1. further O atom added to Ru(0001) with an existing O coverage of 13.8 atoms nm⁻², slab cell with a surface area of 1.02 nm²: RPBE//rev-vdW-DF2 (remark: the same calculation in rev-vdW-DF2 missed its lab check on clean surfaces) formation energy (reference species: H2O(g), H2(g)) 1.73 eV, weakening of adsorption relative to the clean surface (positive if weaker) 1.91 eV
2. amorphous Ga2O3, Ga atom (neighbours O at 1.82, 1.86 and 1.90 Å; nearest metal Ga at 2.94 Å; 4.78 Å from the defect) with the most spin in its sphere at an O vacancy holding one H (charge 0; as H on metal; the missing O was bonded to 3 Ga; nearest metals Ga at 1.8 Å, Ga at 1.8 Å, Ga at 1.9 Å, Ga at 3.1 Å and Ga at 3.7 Å): HSE06 on r²SCAN geometries (remark: a learned potential made the glass; this form is never the stable one in HSE06) s-orbital spin population in the atom's PAW sphere 0.129 electrons, atomic p spin population (PAW sphere) 0.123 electrons, on-site d spin population (PAW sphere) 0.010 electrons
3. one Mo atom on free-standing pristine monolayer 1H-MoS2, at 2% biaxial tension: HSE06+rVV10 on r²SCAN+rVV10 geometries (remark: the same calculation in r2SCAN+rVV10 missed its lab check) maximum binding energy over all sites, relative to the free atom (positive = bound) 2.47 eV, saddle-point energy for permeation relative to the free atom -0.67 eV
4. W_In point defect close to the interface of amorphous Al2O3 on amorphous In3GaZn2O8, in the amorphous In3GaZn2O8, 2.5 Å away from interface 1: HISS (remark: one site in one model; the glass itself may hold the carrier; the same calculation in HSE06 missed its lab check) thermodynamic charge-state transition energy (+3/+2) measured from the valence band top of amorphous In3GaZn2O8 2.87 eV
5. α-Al2O3 [R-3c], C on O's site next to interstitial H, charge +1, C1 symmetry, local vibrational mode: the highest of 3, mainly a stretch of C-H: HSE06 at r²SCAN's lattice ν_harm 3218 cm⁻¹
6. metal-insulator-metal stack (amorphous HfO2, Ti3AlC(001) electrodes), O atom (bonded to 1 Al at 1.85 Å and 3 Hf at 2.04 to 2.76 Å; 1.8 Å into the amorphous HfO2 from the electrode's outer plane) in a stack: PBEsol ΔSCF on r²SCAN geometries (remark: atoms' shifts narrowly missed their lab check; one small model of the interface; the stack's own moments are left out; the oxide's binding energies are probably too high) O 1s BE (vs. EF, calibrated to one measured line) 530.94 eV
7. 1T-HfS2 [P-3m1], N on S's site: r²SCAN+rVV10 unpaired-spin count for q = 0 1, unpaired-spin count for q = -1 0.0
8. cyclo[CCCCHCHCH](ads) → CCHCHCHCC(ads) on Rh(211): r²SCAN+rVV10//rev-vdW-DF2 (remark: not checked against measurements; the slab's lower magnetic state isn't used) reaction energy E_rxn, non-interacting separate adsorbates -0.79 eV